## Se-doped Cu Σ5 (210)[001] symmetric tilt grain boundary (fcc), substituting for Cu 1.7 Å from the boundary plane, one solute atom per 0.86 nm²
r2SCAN meta-GGA results
remark: this method missed its lab check
segregation energy from a substitutional site in bulk Cu (negative if bound): -0.46 eV